Calculated properties

With DFT-r2SCAN, we obtain for monoclinic AgGa$_2$S$_3$Br (space group Cm, monoclinic) a volume of 23.9 Å3/atom.
With DFT-r2SCAN, we obtain for hexagonal Na$_3$Ba$_3$As$_2$Bi (space group P$\bar{6}$2m, hexagonal) (at 4.5 GPa) a volume of 28.7 Å3/atom.
With r²SCAN+SOC, we obtain for hexagonal MgZnGe (space group P6$_3$/mmc, hexagonal) a volume of 18.6 Å3/atom.
Calculations on tetragonal Ga$_3$BP$_4$ (space group I$\bar{4}$2m, tetragonal) (at 12 GPa) with DFT-PBEsol yield a volume of 15.9 Å3/atom.